First-principles data

| Compound | Symmetry | Case | Functional | Shortest Mo–Mo distance [angstrom] | Minimum interatomic distance r_min for Mo-Ni pairs [angstrom] | Minimum interatomic distance r_min for Mo-Al pairs [angstrom] | Shortest Ni–Ni distance [angstrom] | Minimum interatomic distance r_min for Ni-Al pairs [angstrom] | Shortest Al–Al distance [angstrom] |
|---|---|---|---|---|---|---|---|---|---|
| cubic intermetallic NiAl | Pm-3m | randomly distributed substitutional Mo on Ni sites, concentration 12% on the nickel sublattice, 6.1 per 100 sites overall | GGA-PBEsol | 2.43 | 2.79 | 2.47 | 2.69 | 2.35 | 2.61 |